DFT results

SevenNet-l3i5 (machine-learned potential) predicts that ordered Sn₀.₅Ge₀.₅O₂ in Cmmm has an ω_max(Γ) of the simulation cell of 751.0 cm^-1.
GGA-PBEsol gives Na4Li2CdBr8 in I4/mmm an ω_max(Γ) of the simulation cell of 241.8 cm^-1.
SevenNet-l3i5 (machine-learned potential) gives Au₄CoCuSn₂ in I4mm an ω_max(Γ) of the simulation cell of 156.3 cm^-1.
GGA-PBEsol gives rock-salt PbSe in Fm3̄m an ω_max(Γ) of the simulation cell of 95.46 cm^-1.
PET-MAD-S 1.6 (machine-learned potential) gives SrPtSb in P6̄m2 an ω_max(Γ) of the simulation cell of 181.8 cm^-1.
PET-OMat-S (machine-learned potential) predicts that K₂WBrCl₅ in I4mm has an ω_max(Γ) of the simulation cell of 326.6 cm^-1.
GGA-PBE gives ordered Na₀.₇₅Li₀.₂₅Cl in P4̄3m an ω_max(Γ) of the simulation cell of 295.4 cm^-1.
GGA-PBEsol gives Cs₂SnCl₂I₄ in I4/mmm an ω_max(Γ) of the simulation cell of 267.6 cm^-1.
rigid-ion Morse (force field) predicts that ordered Sn₀.₅Si₀.₅O₂ in F222 has an ω_max(Γ) of the simulation cell of 1047 cm^-1.
MACE-MPA-0 (machine-learned potential) gives HfSnSi₂O₈ in Cm an ω_max(Γ) of the simulation cell of 809.8 cm^-1.
GFN1-xTB (tight binding) predicts that ordered Si₀.₂₅Ge₀.₇₅ in P4̄m2 has an ω_max(Γ) of the simulation cell of 318.3 cm^-1 and a mixing energy relative to Si and Ge in the Fd3̄m structure of -35.35 meV/atom.
r²SCAN+rVV10 gives ordered Na₀.₇₅Li₀.₂₅F in Pm3̄m an ω_max(Γ) of the simulation cell of 357.5 cm^-1.
GGA-PBEsol gives NaPO₂ in Imm2 an ω_max(Γ) of the simulation cell of 1091 cm^-1.
rigid-ion Morse (force field) predicts that ZrGe2O6 in C222 has an ω_max(Γ) of the simulation cell of 1058 cm^-1.
GGA-PBEsol predicts that K4Br3Cl in Im-3m has an ω_max(Γ) of the simulation cell of 128.3 cm^-1, a ΔH_mix relative to KCl (Pm3̄m) and KBr (Pm3̄m) of 6.537 meV/atom, a direction-averaged hole mass m_h (harmonic mean) of 1.023 m_0, a G_Hill of 10.08 GPa, a modulus of elasticity (Hill average) of 25.75 GPa and a VRH Poisson's ratio of 0.277.
GGA-PBEsol predicts that ordered PtAl₀.₂₅Ga₁.₇₅ in P4̄3m has an ω_max(Γ) of the simulation cell of 274.2 cm^-1 and a ΔH_mix relative to PtGa₂ (Fm3̄m) and PtAl₂ (Fm3̄m) of -3.363 meV/atom.